Calculated properties

Task: estimate the r²SCAN+SOC result for NbZrBa₂O₆ [P4/mmm].
Answer: density of states N(E) averaged over approximately E_F ± 0.2 eV 0.238 states/eV per atom

Task: estimate the LDA result for NiFeP₂Br₂ [Pm] ((001) in-plane biaxial strain of -3.6%).
Answer: density of states N(E) averaged over approximately E_F ± 0.2 eV 0.594 states/eV per atom

Q: What does PBEsol give for Cu3Au-type Cu₃Pd?
A: The density of states N(E) averaged over approximately E_F ± 0.2 eV is 0.366 states/eV per atom, the G_VRH is 58.26 GPa, the Young's modulus (Voigt–Reuss–Hill average) is 157.4 GPa, the elastic modulus C11 is 217.6 GPa, the elastic modulus C12 is 154.9 GPa and the elastic modulus C44 is 88.07 GPa.

Task: estimate the r2SCAN result for Cu₄O₂SeS [P2].
Answer: density of states N(E) averaged over approximately E_F ± 0.2 eV 0.424 states/eV per atom

Task: estimate the r2SCAN result for IrMn₃N [Pm-3m] (remark: doubtful).
Answer: density of states N(E) averaged over approximately E_F ± 0.2 eV 1.266 states/eV per atom

Task: estimate the LDA result for Cd₃SnSe₃Te [P4mm].
Answer: density of states N(E) averaged over approximately E_F ± 0.2 eV 0.212 states/eV per atom

Q: What does r2SCAN give for CuPt₃ [P-6m2]?
A: The density of states N(E) averaged over approximately E_F ± 0.2 eV is 0.962 states/eV per atom and the mean Fermi speed is 4.940 10⁵ m/s.

Task: estimate the LDA result for Sr2TiOsS6 [I4/m].
Answer: density of states N(E) averaged over approximately E_F ± 0.2 eV 0.654 states/eV per atom

Task: estimate the r2SCAN result for MoRuNb [P3m1].
Answer: density of states N(E) averaged over approximately E_F ± 0.2 eV 1.165 states/eV per atom and mean Fermi speed 3.932 10⁵ m/s

Q: What does PBE give for SnTa₃ [P6₃/mmc]?
A: The density of states N(E) averaged over approximately E_F ± 0.2 eV is 1.049 states/eV per atom.

Task: estimate the PBEsol result for ordered Hf₀.₂₅Zr₀.₂₅Ti₀.₅Si [Pm].
Answer: density of states N(E) averaged over approximately E_F ± 0.2 eV 0.280 states/eV per atom

Task: estimate the PBEsol result for Co₃Fe [Pmm2] ((001) in-plane biaxial strain of +0.5%).
Answer: density of states N(E) averaged over approximately E_F ± 0.2 eV 1.149 states/eV per atom, mean Fermi speed 2.171 10⁵ m/s, electron spin polarization in an energy window around E_F -47.87 %, max. atomic spin moment m_s 2.352 μB, E_strain 0.386 meV atom⁻¹ and average in-plane stress (tensile positive) 1.578 GPa

Q: What does PBE+SOC give for a sheet of MoReS4 (-0.5% uniaxial strain in its plane, at right angles to a shortest lattice vector)?
A: The density of states N(E) averaged over approximately E_F ± 0.2 eV is 0.547 states/eV per atom.

Task: estimate the LDA result for SnFe₂PbO₆ [Fm-3m].
Answer: density of states N(E) averaged over approximately E_F ± 0.2 eV 0.409 states/eV per atom, electron spin polarization in an energy window around E_F -10.56 % and max. atomic spin moment m_s 2.437 μB

Q: What does PBEsol give for AlB2-type HfB2 [P6/mmm] (+3% uniaxial strain along [0001], other dimensions held)?
A: The density of states N(E) averaged over approximately E_F ± 0.2 eV is 0.094 states/eV per atom, the E_strain is 12.13 meV atom⁻¹ and the tension-positive uniaxial stress is 13.20 GPa.

Q: What does r²SCAN+D3(BJ) give for SnInAg₆ [P4/mmm] ((100) in-plane biaxial strain of +2%) (remark: doubtful)?
A: The density of states N(E) averaged over approximately E_F ± 0.2 eV is 0.250 states/eV per atom.

Q: What does SCAN give for PbLaTi2O6 [R32] (on the lattice of PbLaFe2O6)?
A: The density of states N(E) averaged over approximately E_F ± 0.2 eV is 0.257 states/eV per atom.

Task: estimate the TPSS result for Pb2TiTaO6 [P4/mmm] (+1% uniaxial strain along [100], other dimensions held).
Answer: density of states N(E) averaged over approximately E_F ± 0.2 eV 0.291 states/eV per atom and electron spin polarization in an energy window around E_F 26.06 %

Q: What does revPBE give for YGdO₂ [R3m] (remark: doubtful)?
A: The density of states N(E) averaged over approximately E_F ± 0.2 eV is 1.016 states/eV per atom and the electron spin polarization in an energy window around E_F is -22.51 %.

Q: What does WC give for antiperovskite GaMn₃C?
A: The density of states N(E) averaged over approximately E_F ± 0.2 eV is 0.710 states/eV per atom, the electron spin polarization in an energy window around E_F is -36.68 % and the max. atomic spin moment m_s is 1.294 μB.
In the lab, it shows an ordered moment of 1.8 μB (cubic perovskite type, for Mn, 4.2 K, antiferromagnetic state, neutron diffraction).

Task: estimate the r2SCAN result for Nb₂TaC₃ [Immm].
Answer: density of states N(E) averaged over approximately E_F ± 0.2 eV 0.320 states/eV per atom

Q: What does PBE give for Sn₄NiCo [P4/mmm]?
A: The density of states N(E) averaged over approximately E_F ± 0.2 eV is 0.378 states/eV per atom.

Task: estimate the LDA result for Al2TeS [Fmmm] (at 3 GPa).
Answer: density of states N(E) averaged over approximately E_F ± 0.2 eV 0.115 states/eV per atom

Task: estimate the TPSS result for ordered PbGe₀.₅Si₀.₅ [R3m].
Answer: density of states N(E) averaged over approximately E_F ± 0.2 eV 0.540 states/eV per atom and mean Fermi speed 7.773 10⁵ m/s